Calculated properties

Compound & System & Functional & Remark & Result \\
\hline
non-crystalline In$_2$O$_3$ & O atom (bonded to 4 In; 2.48 Å from the defect) at an O vacancy (charge +2; the missing O was bonded to 3 In; nearest metals In at 2.1 Å, In at 2.2 Å, In at 2.5 Å, In at 3.4 Å and In at 3.8 Å) & DFT-r2SCAN & not checked against measurements; a learned potential made the glass; without the cell's charged background, about 0.2 eV higher per unit of positive charge; with the core hole its sign may differ & initial-state O 1s binding-energy shift (relative to its element's mean in the defect-free film) 0.84 eV; initial-state O 1s binding-energy shift (relative to the same atom without the defect) 0.64 eV \\
otherwise clean GaP(001)-2×4 with mixed dimers & reaction AsH3(g) + Cl* → AsH2* + HCl(g) (exchange with a surface group; the molecule's H atom bonds to the surface group's Cl atom, and the rest of the molecule stays on the surface) at a surface Ga atom, a neighbouring P bears H, 2.36 nm² cell & HSE06-D3(BJ)//r2SCAN+rVV10 & not checked against measurements; includes a rearrangement of the surface; that state lies past the path's highest saddle & adsorption energy before reaction (negative if bound) -1.10 eV \\